DFT-PBE predicts that the (11$\bar{2}$0) face of As1 Ga1 In2 Sb2 (P3m1) (6.6 Å film) has an ionisation energy of 4.70 eV.
HSE06@PBE predicts that the (100) face of tetragonal ZrO$_{2}$ (5.4 Å film) has an ionisation energy of 5.93 eV.
r²SCAN+D3(BJ) gives the (010) surface of Ga3PAsSb (Cm) (4.1 Å film) an ionisation energy of 5.41 eV.
r²SCAN+D3(BJ) gives a 2D sheet of Hf2 S6 Sn1 (C2/m) (1 layer) an ionisation energy of 6.90 eV.